Calculated properties

compound  symmetry  system  functional  remark  net spin moment of the cell [μB]  largest spin moment on one atom [μB]
monoclinic strontium tellurite  #14  P atom occupying an O lattice site (site 3 of 3), 1 of 24 replaced  r²SCAN  -  1  0.370
orthorhombic PdCuGaO<sub>4</sub>  #74  neutral Cu antisite on the Pd site, supercell size: 28 atoms  PBEsol  doubtful: the moment doesn't fit the electron count, so bands are partly filled on this k-mesh  0.559  0.247